compound  system  method  remark  segregation energy ΔE<sub>seg</sub> from a bulk Ru substitutional site (negative if bound) [eV]
Ni impurity at the (11-23) symmetric tilt boundary with [1-100] tilt axis in hexagonal close-packed Ru  substituting on the most compressed Ru site, one solute atom per 0.83 nm²  r²SCAN  this method missed its lab check  -0.18